Calculated properties

We ran DFT-r2SCAN on BaZnOS (Cmcm, no. 63) and found that its principal component of the electric field gradient at the sulfur site is 7.17 ×10²¹ V/m², its EFG asymmetry (S) is 0.98, its absolute value of eQV_zz/h at the sulfur nucleus is 12.0 MHz and its highest ν_NQR(S) is 6.90 MHz.
We ran r²SCAN+U+rVV10 on C4H6FeO6 (P212121) and found that its principal component of the electric field gradient at the iron site is 18.4 ×10²¹ V/m² and its EFG asymmetry (Fe) is 0.28.
We ran r²SCAN+U on NaBaCoF6 (P21/c) and found that its principal component of the electric field gradient at the sodium site is -0.64 ×10²¹ V/m², its EFG asymmetry (Na) is 0.45, its absolute value of eQV_zz/h at the sodium nucleus is 1.60 MHz, its highest ν_NQR(Na) is 0.826 MHz, its principal component of the electric field gradient at the barium site is -9.52 ×10²¹ V/m² and its EFG asymmetry (Ba) is 0.40.
When Na3Br2Cl (Immm, no. 71) is calculated with r²SCAN+rVV10, the principal component of the electric field gradient at the bromine site is -0.81 ×10²¹ V/m², the EFG asymmetry (Br) is 0.73, the absolute value of eQV_zz/h at the bromine nucleus is 6.04 MHz, the highest ν_NQR(Br) is 3.28 MHz, the principal component of the electric field gradient at the chlorine site is 0.65 ×10²¹ V/m² and the EFG asymmetry (Cl) is 0.69.
When Mg4Al3 (P6_3/m, no. 176) is calculated with DFT-r2SCAN, the principal component of the electric field gradient at the aluminum site is -0.64 ×10²¹ V/m², the EFG asymmetry (Al) is 0.17, the absolute value of eQV_zz/h at the aluminum nucleus is 2.27 MHz and the highest ν_NQR(Al) is 0.678 MHz.
When Ta5Ge (Cmmm, no. 65) is calculated with DFT-r2SCAN, the principal component of the electric field gradient at the germanium site is 1.58 ×10²¹ V/m², the EFG asymmetry (Ge) is 0.98, the absolute value of eQV_zz/h at the germanium nucleus is 7.47 MHz and the highest ν_NQR(Ge) is 1.14 MHz.
We ran r²SCAN+U+rVV10 on Rb3CaMn2Cl9 (P-3m1) and found that its principal component of the electric field gradient at the calcium site is -0.22 ×10²¹ V/m², its EFG asymmetry (Ca) is 0.00, its absolute value of eQV_zz/h at the calcium nucleus is 0.215 MHz, its highest ν_NQR(Ca) is 0.046 MHz, its principal component of the electric field gradient at the manganese site is 0.098 ×10²¹ V/m² and its EFG asymmetry (Mn) is 0.00.
We ran r²SCAN+U on AgCuVO4 (Pnma, no. 62) and found that its principal component of the electric field gradient at the silver site is 8.21 ×10²¹ V/m², its EFG asymmetry (Ag) is 0.35, its principal component of the electric field gradient at the copper site is -17.1 ×10²¹ V/m², its EFG asymmetry (Cu) is 0.16, its absolute value of eQV_zz/h at the copper nucleus is 90.8 MHz and its highest ν_NQR(Cu) is 45.6 MHz.
When CsNiCl3 (P63/mmc) is calculated with r²SCAN+U+rVV10, the principal component of the electric field gradient at the cesium site is 4.02 ×10²¹ V/m², the EFG asymmetry (Cs) is 0.00, the absolute value of eQV_zz/h at the cesium nucleus is 0.334 MHz, the highest ν_NQR(Cs) is 0.072 MHz, the principal component of the electric field gradient at the nickel site is 0.185 ×10²¹ V/m² and the EFG asymmetry (Ni) is 0.01.
When Ba2Pt4Sn3As (P-4m2, no. 115) is calculated with DFT-r2SCAN, the principal component of the electric field gradient at the barium site is -1.59 ×10²¹ V/m², the EFG asymmetry (Ba) is 0.68, the absolute value of eQV_zz/h at the barium nucleus is 9.07 MHz, the highest ν_NQR(Ba) is 4.87 MHz, the principal component of the electric field gradient at the arsenic site is -9.56 ×10²¹ V/m² and the EFG asymmetry (As) is 0.00.
When K2Ag2CaCl6 (C2/m, no. 12) is calculated with r²SCAN+rVV10, the principal component of the electric field gradient at the calcium site is 1.15 ×10²¹ V/m², the EFG asymmetry (Ca) is 0.88, the absolute value of eQV_zz/h at the calcium nucleus is 1.13 MHz and the highest ν_NQR(Ca) is 0.223 MHz.
We ran DFT-r2SCAN on Mg2TaAlB8 (P6/mmm, no. 191) and found that its principal component of the electric field gradient at the magnesium site is 0.13 ×10²¹ V/m², its EFG asymmetry (Mg) is 0.00, its absolute value of eQV_zz/h at the magnesium nucleus is 0.614 MHz, its highest ν_NQR(Mg) is 0.184 MHz, its principal component of the electric field gradient at the tantalum site is 9.69 ×10²¹ V/m² and its EFG asymmetry (Ta) is 0.00.
When Lu2FeS4 (Fd-3m) is calculated with DFT-r2SCAN, the principal component of the electric field gradient at the sulfur site is 4.45 ×10²¹ V/m², the EFG asymmetry (S) is 0.18, the absolute value of eQV_zz/h at the sulfur nucleus is 7.47 MHz and the highest ν_NQR(S) is 3.75 MHz.
When YAgAs2 (P4/nmm, no. 129) is calculated with DFT-r2SCAN, the principal component of the electric field gradient at the yttrium site is 3.35 ×10²¹ V/m², the EFG asymmetry (Y) is 0.00, the principal component of the electric field gradient at the silver site is 0.58 ×10²¹ V/m² and the EFG asymmetry (Ag) is 0.00.
We ran DFT-r2SCAN on Fe5Al3 (Im-3m) and found that its principal component of the electric field gradient at the aluminum site is -1.11 ×10²¹ V/m², its EFG asymmetry (Al) is 0.00, its absolute value of eQV_zz/h at the aluminum nucleus is 3.94 MHz and its highest ν_NQR(Al) is 1.18 MHz.
When KTl2CuCl5 (I4cm, no. 108) is calculated with r²SCAN+U+rVV10, the principal component of the electric field gradient at the potassium site is 0.25 ×10²¹ V/m², the EFG asymmetry (K) is 0.01, the absolute value of eQV_zz/h at the potassium nucleus is 0.364 MHz, the highest ν_NQR(K) is 0.182 MHz, the principal component of the electric field gradient at the thallium site is -9.91 ×10²¹ V/m² and the EFG asymmetry (Tl) is 0.49.